First-principles data

HSE06 ΔSCF on r2SCAN+rVV10 geometries predicts that a surface Hf atom (bonded to 6 O, and to F of the adsorbate; 1.8 Å below the adsorbate-free surface's top heavy atom) beside intact adsorbed CH3F on HfO2(-111) (monoclinic, hydroxylated, 2.3 terminal OH nm⁻² + 2.3 bridging OH nm⁻²) (coverage 0.76 per nm²) (remark: its lab check passed, but had no case like this; less sure for a transition metal in a compound) has a XPS chemical shift of Hf 4f7/2 from the substrate component of 0.28 eV.